Simulation summary

According to r2SCAN meta-GGA, Ag2PdF3Br (Amm2) has an electron band mass of 0.90 m₀.
At the r2SCAN meta-GGA level, TaNiPt (C2/m) (+3% biaxial strain in the (001) plane) shows a cell volume per atom of 15 A^3/atom.
According to BEEF-vdW, LaCdIn5 (P4/mmm) (remark: doubtful) has a DOS near E_F (about ±0.2 eV) of 0.439 states/eV per atom.
According to AM05, InAl₃N₃As (Cm, no. 8) (lattice parameters set to InAl₃N₃P values) has a DOS near E_F (about ±0.2 eV) of 0.136 states/eV per atom.
According to LDA+SOC, Fe₃Pt₂Ni₅ (P4/mmm, no. 123) has a total magnetic moment per atom of 1.1 μB/atom.
At the MACE-MPA-0 (machine-learned potential) level, SiTe3 (P4/mmm) shows a cell volume per atom of 29 A^3/atom.
At the HSE06 hybrid DFT level, Sc4AuAg2Cd (R-3m) (remark: without LO-TO splitting) shows a highest optical phonon frequency at Γ of 214 cm^-1.
According to PET-OMAD-S (machine-learned potential), TiSb3P (Pm) (+3% uniaxial strain along [010]) has a cell volume per atom of 24 A^3/atom.